Calculated properties

PBEsol on r2SCAN geometries run on Li interstitial in a-TaC, inserted into the largest voids, then relaxed, average over sites (remark: the same calculation in r2SCAN missed its lab check; a learned potential made the glass; the glass settled further at some sites; single hops understate the barrier to diffusion) finished: single-hop diffusion barrier, easiest hop = 1.74 eV
HISS run on HZO in Pc, No. 7, substitutional tungsten impurity at the hafnium site neighboring an interstitial hydrogen atom, total spin moment of 2 μB in the +1 charge state and 1 μB in the 0 charge state, with a metastable structure in the 0 charge state (remark: this method missed its lab check) finished: transition level ε(+/0) measured from the VBM = 5.62 eV, transition level ε(+/0) measured down from the CBM = 0.87 eV
r2SCAN with semicore states run on amorphous ternary oxide containing indium and zinc in a mole ratio of 2 to 1, O atom (bonded to 3 In and 1 Zn at 1.95 to 2.25 Å), pristine, quenched model 7 (remark: such values missed their lab check; a learned potential made the glass) finished: NQCC C_Q for ¹⁷O = -1.93 MHz
r2SCAN run on amorphous ternary oxide containing indium and zinc in a mole ratio of 1 to 3, Zn atom (bonded to 3 O; to 4 O without the defect; 2.53 Å from the defect) at an O vacancy (charge 0; the missing O was bonded to 3 In and 1 Zn; nearest metals In at 1.8 Å, In at 2.0 Å, Zn at 2.5 Å, In at 2.7 Å and In at 3.5 Å) (remark: such values missed their lab check; a learned potential made the glass; it may ionize in a larger cell) finished: electric quadrupole interaction constant C_Q(⁶⁷Zn) = 33.1 MHz, asymmetry parameter η of the electric field gradient tensor = 0.84
G0W0@ωB97X-D3(BJ)//ωB97X-D3(BJ) run on gaseous Sb(CF3)3, name: tris(trifluoromethyl)antimony (remark: not checked against measurements) finished: binding energy of occupied level 8 counted down from the HOMO, degenerate levels counted once = 19.6 eV, binding energy of occupied level 9 counted down from the HOMO, degenerate levels counted once = 20.5 eV, binding energy of occupied level 10 counted down from the HOMO, degenerate levels counted once = 21.6 eV, binding energy of occupied level 11 counted down from the HOMO, degenerate levels counted once = 23.7 eV, binding energy of occupied level 12 counted down from the HOMO, degenerate levels counted once = 23.8 eV, binding energy of occupied level 13 counted down from the HOMO, degenerate levels counted once = 38.5 eV
r2SCAN run on amorphous In-Ga oxide (In:Ga = 1:1), 12 O atoms (those within 4 Å of the defect) at an O vacancy (charge +2; the missing O was bonded to 3 Ga; nearest metals Ga at 2.0 Å, Ga at 2.2 Å, Ga at 2.3 Å, Ga at 3.2 Å and In at 3.5 Å) (remark: not checked against measurements; a learned potential made the glass; without the cell's charged background, about 0.2 eV higher per unit of positive charge) finished: average defect-induced change in the initial-state O 1s binding energy of the same atoms = 0.14 eV
HSE06 run on theta-alumina, substitutional fluorine impurity at the oxygen site, on O bonded to 3 Al at 1.79 Å on average, magnetization 0 μB per cell at charge +1 and 1 μB per cell at charge 0, not the lowest-energy form at charge +1 (remark: one charge is never the lowest (negative U); such energies were too low in their lab check) finished: vertical optical transition energy for electron ionization at q = 0 = 3.35 eV, classical (Franck-Condon) emission energy for radiative hole capture at charge 0 = 3.23 eV
rev-vdW-DF2//r2SCAN+rVV10 run on Ti(OiPr)4 adsorbed on bare rutile TiO2(110), coverage 0.65 per nm², reacted: split into TiC9H21O3 (on O and Ti) and C3H7O (on Ti), 1 Ti-O bond opened (remark: not checked against measurements; depends on the slab's thickness; other products may be lower) finished: reactive adsorption energy relative to the gas-phase molecule (negative = exothermic) = -2.79 eV
ωB97M-V/SMD//B3LYP-D4 run on Si-O cleavage by aqueous HO2⁻ (O-O bond preserved) in a Si(OSiH3)3-OSiH3 cluster representing SiO2, 3 extra explicit H2O, [etchant] = 1 M, associative pathway (remark: this method missed its lab check) finished: in vacuo electronic energy contribution to the free energy of activation at 25 °C = -111.4 kJ/mol, continuum solvation contribution to the Gibbs energy of activation at 25 °C = 88.2 kJ/mol, zero-point correction to the Gibbs free energy barrier at 25 °C = 13.8 kJ/mol, thermal enthalpy part of the Gibbs energy barrier at 25 °C = -5.3 kJ/mol, activation entropy term −TΔS‡ at 25 °C = 71.3 kJ/mol
r2SCAN run on Ni interstitial in a-InGaZnO4, charge state q = +3, lowest-energy site per supercell, averaged over supercells (remark: a learned potential made the glass) finished: net Bader charge of Ni = 1.41 e, total spin moment M_tot = 1 μB
rev-vdW-DF2 run on AlN(0001), with NH2 on three in four of the top Al atoms and NH3 on the rest, band of the wag of NH2 bonded to Al (mixed with the rock of NH2 bonded to Al; the 2nd highest in wavenumber of 4 such; 2 modes per cell), 1.0 nm² cell (remark: the slab has an unscreened polarization field) finished: harmonic freq. (intensity-weighted avg.) = 699 cm⁻¹
RPBE//rev-vdW-DF2 run on reaction Ni(EtCp)2* + H* → Ni(EtCp)* + EtCpH* on Al-terminated NiAl(100), EtCpH: 1-ethylcyclopentadiene (remark: the path may rise further; only an estimate, as no saddle converged) finished: E_TS − E_IS, with the reactants adsorbed separately as the initial state = 1.15 eV
HSE06 run on N_O point defect close to the interface of amorphous SiO2 on amorphous InGaZnO4, layer: amorphous InGaZnO4, distance from interface 1: 2.5 Å, bonded atoms: 1 Ga + 1 In + 1 Zn (remark: one site in one model; includes a wider rearrangement of the stack; not converged with the cell's size; this method missed its lab check) finished: disproportionation energy U_eff for 2 D^q → D^(q+1) + D^(q−1), q = +1 = -0.95 eV, disproportionation energy U_eff for 2 D^q → D^(q+1) + D^(q−1), q = 0 = 0.20 eV
r2SCAN run on amorphous ternary oxide containing gallium and zinc in a mole ratio of 5 to 1, O atom (bonded to 3 Ga; 2.73 Å from the defect) at an O vacancy (charge +2; the missing O was bonded to 3 Ga; nearest metals Ga at 1.8 Å, Ga at 1.9 Å, Ga at 2.6 Å, Ga at 3.2 Å and Ga at 3.3 Å) (remark: such values missed their lab check; a learned potential made the glass; includes a lasting rearrangement of the glass) finished: NQCC C_Q for ¹⁷O = 5.49 MHz, asymmetry parameter η of the electric field gradient tensor = 0.33
PBEsol ΔSCF on r2SCAN+rVV10 geometries run on aminated monoclinic HfO2(001), with 3.8 bridging NH2 and 3.8 bridging OH per nm², C atom (in CO2; bonded to 2 O, and to N of the surface) of reacted CO2 (turned into CH2NO2 (with NH2 from the slab, on Hf)), coverage 0.95 per nm² (remark: its lab check passed, but had no case like this; the surface is metastable, as it has a lower form; other products may be lower; less sure, as electrons probably drifted into a level that the hole pulls down) finished: C 1s BE (vs. E_vac of the adsorbate-free surface, one-point calibration to experiment) = 294.01 eV
HSE06 run on alpha-molybdenum ditelluride, substitutional gadolinium impurity at the molybdenum site finished: d_NN(Gd–Te) at q = 0 = 2.94 Å, Δr(Gd) from the lattice site, q = 0 = 0.02 Å, d_NN(Gd–Te) at q = -1 = 2.93 Å, Δr(Gd) from the lattice site, q = -1 = 0.05 Å, d_NN(Gd–Te) at q = -2 = 2.91 Å, Δr(Gd) from the lattice site, q = -2 = 0.01 Å
RPBE + harmonic transition-state theory on rescaled r2SCAN geometries and vibrations run on palladium silicide in P-62m, No. 189, boron interstitial migration, fastest diffusion direction, nearly isotropic, p(B2H6) = p(H2) = 1 bar, assuming a dilute solution and no compound formation (remark: not checked against measurements; beyond the dilute limit, so only a formal value) finished: log₁₀[Φ/(atoms m⁻¹ s⁻¹)] at 400 °C = 12.6, log₁₀[Φ/(atoms m⁻¹ s⁻¹)] at 800 °C = 18.4
r2SCAN+rVV10 run on a-InGaZnO4 terminated by OH at an areal density of 6.9 nm⁻², band of the bend of OH bonded to Ga and In (mixed with the Al-O stretch of O bonded to Al and two Zn; the 3rd highest in wavenumber of 3 such; one mode per cell) at the reacting site after the step O-H* + O-AlCl2* → (O)2AlCl* + HCl (earlier: AlCl3 monomer binds at O-H and loses Cl as HCl), computational cell 1.2 nm² in area (remark: such values missed their lab check in r2SCAN+rVV10; one small patch, and a learned potential made the glass; other bonds also changed, which the equation doesn't show; the product may have lower forms) finished: ω_harm = 810 cm⁻¹
RPBE//rev-vdW-DF2 run on reaction Ru(cod)(CO)3* → Ru(CO)3* + cod* on Ru(0001) precovered with 10.1 H per nm², 1.59 nm² cell, cod: 1,5-cyclooctadiene (remark: a bond is so stretched that an adsorbate may be little more than its pieces; a ligand is bound by another atom than usual; the search may have missed a lower arrangement of the layer; only an estimate, as no saddle converged) finished: intrinsic activation energy of the surface step, from the adsorbed reactant = 2.32 eV
rev-vdW-DF2 run on bare monoclinic WO3(001), ordered monolayer of the phosphonic acid C11H23O3P (R-PO(OH)2 → RPO3H* + H*, R = undec-10-enyl, H* on a surface anion), 1.84 molecules per nm², 1 per cell (remark: this kind of calculation missed its lab check; such changes were mostly too negative; protons moved, so the layer isn't quite the equation's product) finished: surface-dipole contribution to the work function change on coating (vacuum-level step, no band bending) = -0.99 eV
r2SCAN+rVV10 run on C substituting for an outer N atom in free-standing monolayer WSi2N4 finished: charge state with the lowest formation energy at midgap E_F = -1 e
r2SCAN run on gallium phosphide in F-43m, No. 216, sulfur on the phosphorus sublattice at the Ga-core 30° Shockley partial dislocation, Burgers vector 1/6⟨112⟩, line along ⟨110⟩, glide plane (111), core structure: glide set, with its core atoms paired along the line, one defect per 15.4 Å of line finished: d_min(S–X) in bulk, X = any neighboring atom, charge state +1 = 2.45 Å, Lowdin charge of S, bulk defect in charge state +1 = -0.10 e
r2SCAN run on amorphous oxide with a metal composition of In:Ga:Zn = 1:1:4, H atom (neighbours Zn at 1.75 Å (which has 2 O), In at 1.88 Å (5 O); nearest O at 2.55 and 2.62 Å) at an O vacancy holding one H (charge -1; as H on metal; the missing O was bonded to 1 In and 2 Zn; nearest metals Zn at 1.6 Å, Zn at 1.8 Å, In at 1.8 Å, In at 2.8 Å and Zn at 2.8 Å) (remark: such values missed their lab check, which had only other elements; a learned potential made the glass; metals trap two of the electrons, and in HSE06 such forms are almost never as stable as charge +1) finished: C_Q(²H) = 0.044 MHz, asymmetry parameter η of the electric field gradient tensor = 0.58
LAK on r2SCAN geometries run on amorphous ternary oxide containing indium and zinc in a mole ratio of 5 to 1, Zn atom (bonded to 3 O; to 4 O without the defect; 2.40 Å from the defect) at interstitial H (charge -1; as a hydroxyl; nearest metals Zn at 2.4 Å, In at 2.6 Å, In at 2.6 Å, In at 2.7 Å and In at 2.9 Å) (remark: such values missed their lab check; a learned potential made the glass; metals trap two of the electrons, and in HSE06 such forms are almost never as stable as charge +1; includes a lasting rearrangement of the glass) finished: electric quadrupole interaction constant C_Q(⁶⁷Zn) = -7.9 MHz
PBEsol on r2SCAN+rVV10 geometries run on TiO2:Bi,F (rutile, 1 Bi_Ti + 1 F_O in 16 f.u.), energetically lowest arrangement found, zero-stress geometry, Fmm2, a_rutile ≤ b_rutile (ideal rutile cell) (remark: not checked against measurements; the rutile cell can't hold a distortion that may lower it) finished: site-averaged aa component of the Ti Born effective charge tensor = 5.88 e, average Born dynamical charge of Ti along b = 5.88 e, mean Z*_cc(Ti) = 7.23 e, site-averaged aa component of the Bi Born effective charge tensor = 4.61 e, average Born dynamical charge of Bi along b = 4.61 e, mean Z*_cc(Bi) = 6.27 e
DD-RSH-CAM + a hydrogenic model with r2SCAN's band mass run on Zn2SnO4 in P4122, interstitial Ag (remark: a lower state may be missing; less sure for a partly filled d or f shell; the host's gap may be too wide; this method missed its lab check) finished: transition level ε(+/0) measured from the VBM = 4.75 eV, transition level ε(+/0) measured down from the CBM = 0.03 eV
harmonic transition-state theory on r2SCAN+rVV10//rev-vdW-DF2 run on ligand-dissociation step W((CH3)3CN)* ⟶ W* + (CH3)3CN* at the W(110) surface (remark: the same calculation in rev-vdW-DF2 missed its lab check on barriers; a bond is so stretched that an adsorbate may be little more than its pieces; a ligand is bound by another atom than usual) finished: log10 k_fwd (s⁻¹) at 200 °C = 3.3, log10 k_fwd (s⁻¹) at 300 °C = 4.9
LC-ωPBE-D3(BJ)/SMD//B3LYP-D4 run on aqueous peracetic acid–HF oxidation of the Si–Si bond of SiH(OH)2–SiH3 as a molecular model of silicon, 3 additional explicit water molecules, 1 M preassociated etchant, stepwise oxidation (remark: this method missed its lab check) finished: Gibbs free energy of association of the separated reactants into the reactant complex at 25 °C = 13.7 kJ/mol, Gibbs free energy of the first intermediate (adduct) relative to the separated reactants at 25 °C = 65.1 kJ/mol, relative free energy at 25 °C of the adduct formed as the second intermediate, with the sum of the isolated reactants set to zero = 36.4 kJ/mol, Gibbs energy of the third transition state relative to the separated reactants (2 Si-O bonds form, Si-Si breaks and O-O breaks, 25 °C) = 85.5 kJ/mol, relative free energy of the product complex (PC) at 25 °C, with the sum of the isolated reactants set to zero = -526.4 kJ/mol
r2SCAN on HSE06 geometries run on beta-gallium oxide, substitutional nitrogen impurity at the oxygen site neighboring a substitutional tin impurity at the gallium site, charge +1, spin 1/2, on the Ga site with 6 O at a mean 2.00 Å and the O site with 3 Ga at a mean 1.87 Å, about Cs symmetry, nucleus: O with 3 Ga at 1.82 to 1.95 Å, 2.93 Å from the atom with the most spin, mean of 2 alike finished: quadrupolar coupling constant χ of oxygen-17 = 5.08 MHz, spin-up minus spin-down electron count in the atom's Voronoi cell = 0.013 electrons
r2SCAN+rVV10 on rescaled r2SCAN geometries run on pentatitanium trisilicide in P63/mcm, No. 193, V_Ti–B complex, lowest-energy Ti site, B with 1 Si and 8 Ti nearest neighbours, one Si shifted onto an Ti site (remark: not checked against measurements; a site further from the vacancy may bind it more) finished: interstitial B–vacancy binding energy without zero-point correction (positive = attractive) = -1.04 eV, zero-point-corrected vacancy binding energy E_bind of interstitial B (ZPE from r2SCAN, positive when binding is favorable) = -1.01 eV
PBEsol on HSE06 geometries run on baddeleyite (zirconia), substitutional hafnium impurity at the zirconium site neighboring a substitutional magnesium impurity at the zirconium site, charge -1, spin 1/2, about C1 symmetry, nucleus: O with 1 Hf at 2.05 Å and 2 Zr at 2.08 to 2.21 Å, 2.68 Å from the atom with the most spin (remark: this charge is never the stable one) finished: isotropic ¹⁷O hyperfine constant A_iso = -8.55 MHz, anisotropic ¹⁷O hyperfine coupling constant b (A∥ = a + 2b) = -13.9 MHz, spin-up minus spin-down electron count in the atom's Voronoi cell = 0.089 electrons
r2SCAN run on ferroelectric lithium tantalate in R3c, No. 161, substitutional cobalt impurity at the tantalum site finished: d_NN(Co–O) at q = -1 = 1.85 Å, Δr(Co) from the lattice site, q = -1 = 0.03 Å, d_NN(Co–O) at q = -3 = 2.00 Å, Δr(Co) from the lattice site, q = -3 = 0.01 Å